DFT results

Na3VTe4 in R3m, at 4.5 GPa by BEEF-vdW => volume per atom 27 Å^3/atom
AlPb2AgLa in I-4m2 by PBEsol+D3 => volume per atom 25 Å^3/atom
GeSc2Te4 in R3m by r²SCAN+rVV10 => volume per atom 29 Å^3/atom
Pt4UB in P6/mmm by DFT-PBEsol => volume per atom 16 Å^3/atom